First-principles data

gas-phase dissociative ionization e⁻ + CuCl(PMe3) → Cu(PMe3) + Cl⁺ + 2 e⁻ | ωB97M-V//ωB97X-D3(BJ) (remark: not checked against measurements) | thermochemical threshold energy at 0 K 18.18 eV
Li + F⁺ dissociation channel of gas-phase LiF⁺ | ωB97M-V//ωB97X-D3(BJ) (remark: not checked against measurements) | dissociation energy at 0 K 12.35 eV
V_Si near the fully strained Si₀.₅Ge₀.₅/Si(001) heterointerface, site bonded to 1 Ge + 3 Si, 0.7 Å into Si from interface 1 | HSE (remark: one site in one model; one charge is only metastable; a nearby site is lower; a lower state of another sort isn't counted; this method missed its lab check) | vertical level above valence band of Si0.5Ge0.5 (charge +1 to 0) -0.19 eV | relaxation energy after the vertical transition (charge +1 to 0) 0.11 eV | mass-weighted displacement ΔQ between the charge states (+1/0) 4.9 amu^½ Å
one H sitting in an O vacancy of amorphous In-Zn oxide having In:Zn = 2:1, site average | HSE (remark: a learned potential made the glass; not checked against measurements) | reaction energy per H of filling the vacancy from H2 gas (negative if favourable) (charge 0 when empty and +1 when filled, Fermi level at the conduction band minimum) -0.65 eV | reaction energy per H of filling the vacancy from H2 gas (negative if favourable) (charge +2 when empty and +1 when filled, Fermi level at the conduction band minimum) 0.13 eV
W-site Ir in free-standing 2H-WS₂ single layer | rev-vdW-DF2 | most stable charge with Fermi level in mid gap 0.00 e
180° domain wall on (010) in ferroelectric orthorhombic Pca2_1 HfO₂ with Y substituted for Hf at the wall, unflipped tetragonal distortion, zero polar-layer shift across the wall, q = -1, defect at x = 0, y = 0, z = 0 of the nonpolar parent cell, areal density 1/(53 Å²) on the wall | LDA on r2SCAN+rVV10 geometries (remark: not checked against measurements; uncorrected for its images' field, which can attract the wall) | binding energy to the wall (positive if they attract) 0.029 eV | size of its energy difference between the two domains 0.002 eV
conversion of Ni(CH₃N(CH₃)CHCH(CH₃)O) to Ni plus CH₃N(CH₃)CHCH(CH₃)O (all adsorbed) on a NiSi₂(111) slab terminated by Si atoms | r2SCAN+rVV10//rev-vdW-DF2 (remark: the same calculation in rev-vdW-DF2 missed its lab check) | activation barrier from the adsorbed reactant 0.76 eV
bare ZrO₂(-111) slab of the monoclinic polymorph, reaction HfCl3* → HfCl2* + Cl* (further dissociation; following HfCl4 → HfCl3* + Cl*; the grafted Hf is bonded to two O of the surface), surface cell area 1.33 nm² | r2SCAN+rVV10 | Cl-Zr distance at the transition state (a bond that the reaction forms) 2.85 Å | Hf-Cl distance at the transition state (a bond that the reaction breaks) 3.71 Å | lower bound on the transition state's imaginary frequency 72 cm-1
aqueous cleavage of the Si-O bond of Si(CH=CH2)(OH)2-OSiH3 (a cluster model of a low-k film or a silane's monolayer) by HF, associative attack at 1 molar etchant, with 3 more water molecules included explicitly | r2SCAN-D4/SMD//B3LYP-D4 (remark: this method missed its lab check; in ωB97M-V/SMD it lies below a neighboring minimum, so is no barrier from that side) | Gibbs energy of the second transition state relative to the separated reactants (H transfer, 25 °C) 37.6 kJ/mol | Gibbs energy of the third transition state relative to the separated reactants (Si-O breaks, 25 °C) 38.7 kJ/mol
thermal ALD of MoSi₂ on Si-terminated tetragonal MoSi₂(112) using MoBr₄ and then SiH₃N(CH₃)₂, doses: 10 Pa for 2 s then 100 Pa for 10 s, with 5 s purges | a mean-field microkinetic model on r2SCAN+rVV10//rev-vdW-DF2 (worse than guessing on published processes) (remark: this model missed its lab check; growth from the precursor alone may be false; some by-products' volatility is assumed; saturation is unsure, as dense layers rebuild the surface; a dose's limit may be the assumed depth at some temperatures) | lowest temperature of the ALD window (scanned from 50 to 400 °C) 250 °C
(0001) face of ruthenium with atomic oxygen adsorbed in one of every four hcp hollows (2×2 periodicity), full inhibitor layer of (dimethylamino)trimethylsilane (bound by SiMe3(NMe2) → SiC3H9* + C2H6N*), A = 1.76 nm², θ = 1.1 molecules nm⁻² | r2SCAN+rVV10 | diameter of the widest opening once the most weakly held molecule is removed 7.5 Å | fraction of the surface covered by the molecules' van der Waals spheres 0.61 | diameter of the widest opening 3.3 Å | mean height of the molecules' top atoms above the surface 3.8 Å
homolytic cleavage of the Be–O bond in gaseous BeO | CCSD(T)//ωB97X-D3(BJ) (remark: not checked against measurements) | bond dissociation energy at 0 K 4.43 eV
glassy HfO₂, reaction Hf-O + H2O → Hf-OH + H-O of one molecule with one Hf-O bond, attack on the Hf of an HfO6 unit at one 2.08 Å bond chosen for a low saddle point, leaving O shared by 3 Hf at 106° and 147° to that bond | r2SCAN+rVV10 (remark: not checked against measurements; a learned potential made the glass; other bonds change too; the search is unsure in glasses with a metal) | energy of the molecule beside the bond before it reacts (relative to the free gas and the empty glass) -1.34 eV
H₂ on dried a-SiO₂, free OH density 1.4 × 10¹⁴ cm⁻², with strained, exposed Si, adsorbed as the whole molecule, 0.69 per square nanometre | r2SCAN+rVV10 (remark: one small patch, and a learned potential made the glass; the surface is metastable, as it has a lower form) | deformation energy of the surface 0.00 eV | deformation energy of the adsorbate 0.00 eV | interaction energy of the deformed adsorbate and surface -0.10 eV | nonlocal dispersion term of the adsorption energy -0.06 eV | zero-point energy change on adsorption 0.08 eV | highest harmonic wavenumber of the adsorbate 4356 cm-1
gas-phase dissociation TaMe2 → TaMe + CH3 | PBE0-D3(BJ)//ωB97X-D3(BJ) (remark: not checked against measurements) | bond dissociation energy at 0 K 3.14 eV
monoclinic (P21/c) Hf0.5Zr0.5O2 with Si on 9.38% of the cation sites, stress-free, one quasi-random Zr15Hf14Si3O64 cell | GGA-PBEsol (remark: the monoclinic phase is strongly distorted) | mean static permittivity (at fixed strain) 19.8 | lowest principal static permittivity (at fixed strain) 17.0 | middle principal static permittivity (at fixed strain) 19.6 | highest principal static permittivity (at fixed strain) 22.9
zinc- and zirconium-codoped wurtzite AlN, with 16.7% and 16.7% of cation sites occupied, respectively, (0001) film, 0% biaxial strain, one Al₃₂Zn₈Zr₈N₄₈ SQS | r²SCAN (remark: not checked against measurements) | static permittivity perpendicular to c (at fixed strain) 10.10 | static permittivity along c (at fixed strain) 13.90
180° domain wall on (010) in polar orthorhombic (Pca21) Zr₀.₇₅₀Ti₀.₂₅₀O₂, Pbca-type wall with reversal of the tetragonal pattern, polar layer facing polar layer, one random supercell of 168 sites | r2SCAN on r2SCAN+rVV10 geometries (remark: not checked against measurements) | wall energy 60 mJ/m² | mean barrier for the wall to move one step, held flat (with oxygen crossing the cation plane) 245 mJ/m²
Al₃Ni in Pnma, O interstitial | RPBE (remark: not checked against measurements) | formation energy relative to that of O's most stable site (extreme Al-rich limit, where a native defect costs no energy) 0.78 eV | formation energy relative to that of O's most stable site (extreme Ni-rich limit, where a native defect costs no energy) 0.00 eV | formation energy relative to that of O's most stable site (chemical potentials midway between their two extremes) 0.00 eV
zincite (zinc monoxide), Zn-site P, in the q = +3 charge state | PBEsol (partly with r2SCAN force constants) + T-matrix (remark: not checked against measurements; the defect's scattering is probably a little low; a weak resonance can come from the cell's size) | resonant phonon-scattering frequency 2.0 THz
pristine Co(0001), O atom (in C8H10O2Ru; bonded to C, and to Co of the surface; one of 2 alike) of the adsorbed product of the step Ru(dmbd)(CO)3 → Ru(dmbd)(CO)2* + CO* (dmbd = 2,3-dimethylbutadiene), adsorbed at an areal density of 1.19/nm² | RPBE ΔSCF on r2SCAN+rVV10 geometries (remark: its lab check passed, but had no case like this; the product may have lower forms) | core-level O 1s binding energy (from the Fermi level, calibrated to one measured line) 530.84 eV
N_O defect in a-In-Ga-Zn-O with a cation ratio of In:Ga:Zn = 1:1:2, charge +1, as N bonded to an O, with O bonded to Ga at 1.89 Å, and N bonded to Zn at 2.02 Å, In at 2.06 Å, In at 2.10 Å | r²SCAN (remark: a learned potential made the glass) | O-N bond length 1.507 Å | highest harmonic wavenumber of the defect's atoms, with the host held 794 cm-1 | Bader charge of that O -0.84 e | Bader charge of that N -0.86 e
gaseous WI5⁻, triplet, anion of: tungsten pentaiodide | ωB97X-D3(BJ) | shortest W-I distance (center to ligand) 2.597 Å | longest W-I distance (center to ligand) 2.693 Å | smallest I-W-I angle 90 degrees | largest I-W-I angle 180 degrees
Si-terminated TaSi₂(10-12) surface with one Si atom at 0.4 Å depth replaced by Cl, Cl displaced from the lattice site after relaxation | rev-vdW-DF2 (remark: this method missed its lab check on pure metals) | substitution energy (Cl taken from gaseous HCl minus ½ H2, Si returned to solid Si) -1.09 eV | segregation energy (from the like site 4.2 Å deep, negative if this site is favored) -4.20 eV